{"compound": "coherently strained Pt film on bare cubic TaN(100)", "method": "rev-vdW-DF2", "remark": "the same calculation in r2SCAN+rVV10 missed its lab check on wetting; a layer relaxed to another structure in this method; includes a change of the substrate itself; a soft, vacancy-free slab, unlike the real crystal", "per-atom energy of added monolayer 3 with the unstrained bulk metal as zero [eV]": 0.21}